r2SCAN+rVV10 shifted to the HSE06 gap predicts that RbAlTe2 [I4/mcm] has a theoretical absorption onset relative to the band gap of 0.79 eV, a direct absorption edge (α = 10 μm⁻¹) of 3.65 eV, a direct absorption coefficient at 589 nm of 0.00 per μm and an ideal solar conversion efficiency of a 0.5 micron thick PV cell without phonon-assisted absorption of 1.6 %.
r2SCAN+U shifted to the HSE06 gap predicts that BiMoNaO8Re [I-4] has a theoretical absorption onset relative to the band gap of 0.09 eV, a direct absorption edge (α = 10 μm⁻¹) of 1.76 eV, a direct absorption coefficient at 589 nm of 17 per μm and an ideal solar conversion efficiency of a 0.5 micron thick PV cell without phonon-assisted absorption of 25.8 %.
r2SCAN+rVV10 shifted to the HSE06 gap predicts that HgP [R-3m] has a theoretical absorption onset relative to the band gap of 0.72 eV, a direct absorption edge (α = 10 μm⁻¹) of 0.96 eV, a direct absorption coefficient at 589 nm of 63 per μm and an ideal solar conversion efficiency of a 0.5 micron thick PV cell without phonon-assisted absorption of 0.4 %.
r2SCAN shifted to the HSE06 gap + spin-orbit coupling gives ClIrS [P3m1] a theoretical absorption onset relative to the band gap of 0.12 eV, a direct absorption edge (α = 10 μm⁻¹) of 2.68 eV, a direct absorption coefficient at 589 nm of 0.00 per μm and an ideal solar conversion efficiency of a 0.5 micron thick PV cell without phonon-assisted absorption of 13.4 %.
r2SCAN+rVV10 shifted to the HSE06 gap gives LiSrSb [Pnma] a theoretical absorption onset relative to the band gap of 0.58 eV, a direct absorption edge (α = 10 μm⁻¹) of 2.42 eV, a direct absorption coefficient at 589 nm of 4.5 per μm and an ideal solar conversion efficiency of a 0.5 micron thick PV cell without phonon-assisted absorption of 19.0 %.
r2SCAN shifted to the HSE06 gap gives MnO8PuSc2 [Cmmm] a theoretical absorption onset relative to the band gap of 0.47 eV, a direct absorption edge (α = 10 μm⁻¹) of 2.49 eV, a direct absorption coefficient at 589 nm of 0.23 per μm and an ideal solar conversion efficiency of a 0.5 micron thick PV cell without phonon-assisted absorption of 14.5 %.
r2SCAN+rVV10 shifted to the HSE06 gap gives Bi2S2Se [Immm] a theoretical absorption onset relative to the band gap of 0.13 eV, a direct absorption edge (α = 10 μm⁻¹) of 1.82 eV, a direct absorption coefficient at 589 nm of 17 per μm and an ideal solar conversion efficiency of a 0.5 micron thick PV cell without phonon-assisted absorption of 29.3 %.
r2SCAN+rVV10 shifted to the HSE06 gap predicts that palladium dioxide [P-3m1] has a theoretical absorption onset relative to the band gap of 0.42 eV, a direct absorption edge (α = 10 μm⁻¹) of 3.02 eV, a direct absorption coefficient at 589 nm of 0.00 per μm and an ideal solar conversion efficiency of a 0.5 micron thick PV cell without phonon-assisted absorption of 5.0 %.
r2SCAN shifted to the HSE06 gap gives Au2CuF6 [C2/c] a theoretical absorption onset relative to the band gap of 0.11 eV, a direct absorption edge (α = 10 μm⁻¹) of 2.58 eV, a direct absorption coefficient at 589 nm of 0.00 per μm and an ideal solar conversion efficiency of a 0.5 micron thick PV cell without phonon-assisted absorption of 11.0 %.
r2SCAN+rVV10 shifted to the HSE06 gap gives Se4TeTi [C2/m] a theoretical absorption onset relative to the band gap of 0.34 eV, a direct absorption edge (α = 10 μm⁻¹) of 1.01 eV and an ideal solar conversion efficiency of a 0.5 micron thick PV cell without phonon-assisted absorption of 12.3 %.
r2SCAN shifted to the HSE06 gap + spin-orbit coupling predicts that CsLaPo2 [R-3m] has a theoretical absorption onset relative to the band gap of 0.66 eV, a direct absorption edge (α = 10 μm⁻¹) of 2.13 eV, a direct absorption coefficient at 589 nm of 9.2 per μm and an ideal solar conversion efficiency of a 0.5 micron thick PV cell without phonon-assisted absorption of 14.3 %.
r2SCAN shifted to the HSE06 gap predicts that K2O6PuSr2 [C2/m] has a theoretical absorption onset relative to the band gap of 0.04 eV, a direct absorption edge (α = 10 μm⁻¹) of 4.18 eV, a direct absorption coefficient at 589 nm of 0.00 per μm and an ideal solar conversion efficiency of a 0.5 micron thick PV cell without phonon-assisted absorption of 3.2 %.
r2SCAN+U shifted to the HSE06 gap predicts that NiIrO4 [P2/c] has a theoretical absorption onset relative to the band gap of 0.21 eV, a direct absorption edge (α = 10 μm⁻¹) of 1.57 eV, a direct absorption coefficient at 589 nm of 37 per μm and an ideal solar conversion efficiency of a 0.5 micron thick PV cell without phonon-assisted absorption of 25.7 %.
r2SCAN+rVV10 shifted to the HSE06 gap gives Ga2SeTe2 [Cc] a theoretical absorption onset relative to the band gap of 0.15 eV, a direct absorption edge (α = 10 μm⁻¹) of 2.05 eV, a direct absorption coefficient at 589 nm of 11 per μm and an ideal solar conversion efficiency of a 0.5 micron thick PV cell without phonon-assisted absorption of 28.5 %.
r2SCAN+U shifted to the HSE06 gap gives manganese(III) carbonate [P1] a theoretical absorption onset relative to the band gap of 0.03 eV, a direct absorption edge (α = 10 μm⁻¹) of 2.44 eV, a direct absorption coefficient at 589 nm of 0.00 per μm and an ideal solar conversion efficiency of a 0.5 micron thick PV cell without phonon-assisted absorption of 14.0 %.
r2SCAN+rVV10 shifted to the HSE06 gap predicts that NaSr2LaSe4 [P2/m] has a theoretical absorption onset relative to the band gap of 0.89 eV, a direct absorption edge (α = 10 μm⁻¹) of 3.37 eV, a direct absorption coefficient at 589 nm of 0.00 per μm and an ideal solar conversion efficiency of a 0.5 micron thick PV cell without phonon-assisted absorption of 3.3 %.
r2SCAN shifted to the HSE06 gap gives Mn3Pr2S12Sb4 [P-1] (remark: 4f levels left out) a theoretical absorption onset relative to the band gap of 0.38 eV, a direct absorption edge (α = 10 μm⁻¹) of 2.54 eV, a direct absorption coefficient at 589 nm of 0.85 per μm and an ideal solar conversion efficiency of a 0.5 micron thick PV cell without phonon-assisted absorption of 16.7 %.
r2SCAN shifted to the HSE06 gap predicts that Na3RuO4 [C2/m] has a theoretical absorption onset relative to the band gap of 0.06 eV, a direct absorption edge (α = 10 μm⁻¹) of 2.95 eV, a direct absorption coefficient at 589 nm of 0.00 per μm and an ideal solar conversion efficiency of a 0.5 micron thick PV cell without phonon-assisted absorption of 8.9 %.
r2SCAN+rVV10 shifted to the HSE06 gap predicts that Cl10NRb3Re2 [I4/mmm] has a theoretical absorption onset relative to the band gap of 0.29 eV, a direct absorption edge (α = 10 μm⁻¹) of 2.87 eV, a direct absorption coefficient at 589 nm of 0.00 per μm and an ideal solar conversion efficiency of a 0.5 micron thick PV cell without phonon-assisted absorption of 6.9 %.
r2SCAN+U+rVV10 shifted to the HSE06 gap gives KMn2SnBr8 [P-3] a theoretical absorption onset relative to the band gap of 0.90 eV, a direct absorption edge (α = 10 μm⁻¹) of 2.00 eV, a direct absorption coefficient at 589 nm of 9.3 per μm and an ideal solar conversion efficiency of a 0.5 micron thick PV cell without phonon-assisted absorption of 8.1 %.
r2SCAN+U+rVV10 shifted to the HSE06 gap gives BaCl8MoTl2 [P2/m] a theoretical absorption onset relative to the band gap of 0.17 eV, a direct absorption edge (α = 10 μm⁻¹) of 1.58 eV, a direct absorption coefficient at 589 nm of 5.8 per μm and an ideal solar conversion efficiency of a 0.5 micron thick PV cell without phonon-assisted absorption of 27.5 %.
r2SCAN+U+rVV10 shifted to the HSE06 gap gives chromium(III) iodide [C2/m] a theoretical absorption onset relative to the band gap of 0.26 eV, a direct absorption edge (α = 10 μm⁻¹) of 2.19 eV, a direct absorption coefficient at 589 nm of 3.2 per μm and an ideal solar conversion efficiency of a 0.5 micron thick PV cell without phonon-assisted absorption of 19.7 %.
r2SCAN+U shifted to the HSE06 gap predicts that LuWO4 [P2/c] has a theoretical absorption onset relative to the band gap of 0.38 eV, a direct absorption edge (α = 10 μm⁻¹) of 4.44 eV, a direct absorption coefficient at 589 nm of 1.6 per μm and an ideal solar conversion efficiency of a 0.5 micron thick PV cell without phonon-assisted absorption of 16.6 %.
r2SCAN+rVV10 shifted to the HSE06 gap gives AgAs2Br [P3m1] a theoretical absorption onset relative to the band gap of 0.46 eV, a direct absorption edge (α = 10 μm⁻¹) of 1.68 eV, a direct absorption coefficient at 589 nm of 20 per μm and an ideal solar conversion efficiency of a 0.5 micron thick PV cell without phonon-assisted absorption of 19.4 %.